Calculated properties

Compound	Symmetry	Functional	Result
YCo2Al3	Cmcm	r2SCAN meta-GGA	distance between the nearest cobalt and aluminum atoms 2.35 Å; distance between the nearest yttrium and aluminum atoms 3.01 Å
Rb3La2PaSe6	C2/m	r2SCAN+rVV10	distance between the nearest protactinium and selenium atoms 2.94 Å; distance between the nearest lanthanum and selenium atoms 3.03 Å; distance between the nearest rubidium and selenium atoms 3.41 Å
Cu5PdSc6	Cmmm, orthorhombic	r2SCAN meta-GGA	distance between the nearest scandium and copper atoms 2.78 Å; distance between the nearest scandium and palladium atoms 2.82 Å
As2HfP2Zr3	P3m1, trigonal	r2SCAN meta-GGA	distance between the nearest hafnium and phosphorus atoms 2.57 Å; distance between the nearest zirconium and phosphorus atoms 2.59 Å; distance between the nearest hafnium and arsenic atoms 2.76 Å; distance between the nearest zirconium and arsenic atoms 2.79 Å
CeH4Ir	C2/c, monoclinic	r2SCAN meta-GGA	distance between the nearest iridium and hydrogen atoms 1.66 Å; distance between the nearest cerium and hydrogen atoms 2.52 Å
Ga8Rh3Y3	Immm, orthorhombic	r2SCAN meta-GGA	distance between the nearest rhodium and gallium atoms 2.53 Å; distance between the nearest yttrium and rhodium atoms 2.97 Å; distance between the nearest yttrium and gallium atoms 3.03 Å
Cl6PuRbSn	P312, trigonal	r2SCAN+rVV10	distance between the nearest plutonium and chlorine atoms 2.73 Å; distance between the nearest tin and chlorine atoms 2.83 Å; distance between the nearest rubidium and chlorine atoms 3.24 Å
MoTa2V	Fm-3m, cubic	r2SCAN meta-GGA	distance between the nearest tantalum and molybdenum atoms 2.78 Å; distance between the nearest tantalum and vanadium atoms 2.78 Å
BaBiPt2Sn	P21/m, monoclinic	r2SCAN+rVV10	distance between the nearest platinum and tin atoms 2.69 Å; distance between the nearest platinum and bismuth atoms 2.76 Å; distance between the nearest barium and platinum atoms 3.24 Å
Al2AuBr8Cs	R-3, rhombohedral	r2SCAN+rVV10	distance between the nearest aluminum and bromine atoms 2.31 Å; distance between the nearest gold and bromine atoms 2.86 Å; distance between the nearest cesium and bromine atoms 3.82 Å
MgPd2Zr2	P4/mbm, tetragonal	r2SCAN meta-GGA	distance between the nearest zirconium and palladium atoms 2.74 Å; distance between the nearest magnesium and palladium atoms 2.99 Å
C8H18Cl3FeN2O6	C2, monoclinic	r2SCAN+U+rVV10	distance between the nearest hydrogen and oxygen atoms 0.98 Å; distance between the nearest nitrogen and hydrogen atoms 1.04 Å; distance between the nearest hydrogen and carbon atoms 1.08 Å; distance between the nearest carbon and oxygen atoms 1.23 Å; distance between the nearest hydrogen and chlorine atoms 2.02 Å; distance between the nearest iron and oxygen atoms 2.03 Å
Ge2SnSr2	P4/mbm, tetragonal	r2SCAN meta-GGA	first-neighbor distance r(Ge–Ge) 2.50 Å; distance between the nearest tin and germanium atoms 3.08 Å; distance between the nearest strontium and germanium atoms 3.24 Å
Ag2GaGeSe4	I-4, tetragonal	r2SCAN+rVV10	distance between the nearest gallium and selenium atoms 2.42 Å; distance between the nearest germanium and selenium atoms 2.54 Å; distance between the nearest silver and selenium atoms 2.62 Å
La6OP2Se3	C2/m, monoclinic	r2SCAN+rVV10	distance between the nearest lanthanum and oxygen atoms 2.63 Å; distance between the nearest lanthanum and phosphorus atoms 2.89 Å; distance between the nearest lanthanum and selenium atoms 3.02 Å
Cu2PtTe6	P-31m, trigonal	r2SCAN+rVV10	distance between the nearest platinum and tellurium atoms 2.68 Å; distance between the nearest copper and tellurium atoms 2.70 Å
Ag4BaCa2La	R-3m, rhombohedral	r2SCAN meta-GGA	distance between the nearest lanthanum and silver atoms 3.14 Å; distance between the nearest calcium and silver atoms 3.22 Å; distance between the nearest barium and silver atoms 3.39 Å
AlIrMnRu	F-43m, cubic	r2SCAN meta-GGA	distance between the nearest manganese and iridium atoms 2.59 Å; distance between the nearest manganese and ruthenium atoms 2.59 Å; distance between the nearest ruthenium and aluminum atoms 2.59 Å
F8H2TlU	P-1, triclinic	r2SCAN+rVV10	distance between the nearest hydrogen and fluorine atoms 0.96 Å; distance between the nearest uranium and fluorine atoms 2.05 Å; distance between the nearest thallium and fluorine atoms 2.77 Å
Pt5Zn2Ge	Pbam	r2SCAN meta-GGA	distance between the nearest platinum and germanium atoms 2.53 Å; distance between the nearest platinum and zinc atoms 2.63 Å
BaF6MnZn	P312, trigonal	r2SCAN+U	distance between the nearest zinc and fluorine atoms 2.04 Å; distance between the nearest manganese and fluorine atoms 2.12 Å; distance between the nearest barium and fluorine atoms 2.62 Å
CNSSc3	P-3m1, trigonal	r2SCAN meta-GGA	distance between the nearest scandium and carbon atoms 2.24 Å; distance between the nearest scandium and nitrogen atoms 2.26 Å; distance between the nearest scandium and sulfur atoms 2.57 Å
MgMoSn4	I4/mcm	r2SCAN meta-GGA	distance between the nearest magnesium and molybdenum atoms 2.80 Å; distance between the nearest molybdenum and tin atoms 2.90 Å
BiNpO4	P4/mmm, tetragonal	r2SCAN meta-GGA	distance between the nearest neptunium and oxygen atoms 2.29 Å; distance between the nearest bismuth and oxygen atoms 2.42 Å